r2SCAN+rVV10 run on α-cristobalite SiO2(101) with 4.9 single silanols per nm², etch step (*O)2(*S)SiF + HF(g) → (*O)2SiF2 + *SH (HF breaking the Si-S back bond; S in place of one of the site's O neighbours), 1.63 nm² cell (remark: charges from the smooth valence density) finished: total Bader charge of the atoms that came from the gas (at the transition state) = -0.30 e, total Bader charge of the atoms that came from the gas (with the products adsorbed) = -0.87 e